- tetragonal Al2 Ga2 La1 in #139, NSP calculation: r²SCAN crystal density 5.44 g/cm³, cohesive energy per atom 3.91 eV/atom, DOS at the Fermi level 0.451 per eV per atom
- orthorhombic La1 Ru1 Sn2 in #63: r²SCAN K$_{0}$ 92 GPa
- tetragonal As4 Be1 Ge2 Zn1 (121) in #82: r²SCAN surface formation energy 0.83 J/m²
- monoclinic Mo1 O2 Sc1 in #13: r²SCAN+rVV10 magnetization M 0.00 Bohr magnetons per atom
- triclinic Mo1 Ni16 O48 Sn15 in #1: r²SCAN+U crystal density 6.68 g/cm³, energy above the lowest-energy combination of other phases 57 meV/atom
- Sc3IrSi3 in Pnma: r²SCAN modulus of rigidity 87 GPa, Young modulus 215 GPa
- hexagonal B4 Ba1 Rh6 in #191: r²SCAN magnetization M 0.00 Bohr magnetons per atom
- rhombohedral Ca1 Se2 Ti1 (10$\bar{1}$4) in #166: r²SCAN ionization potential 3.24 eV
- tetragonal Ga3 N20 O56 Tc1 (100) in #82: r²SCAN+rVV10 (remark: perhaps lowered by a distortion) surface formation energy 0.22 J/m²
- Cu16Zn7MnSn8Se24S8 in P1: r²SCAN E$_{f}$ -0.50 eV/atom
- Au2Bi3 in P63/mmc: r²SCAN crystal density 12.34 g/cm³, energy above the lowest-energy combination of other phases 28 meV/atom, cohesive energy per atom 2.72 eV/atom, DOS at the Fermi level 0.37 per eV per atom
- tetragonal Ba3 Nb2 O7 in #139, neutral $\mathrm{V_{O}}$ center: r²SCAN M$_{tot}$(with vacancy) − M$_{tot}$(pristine) 0.24 Bohr magnetons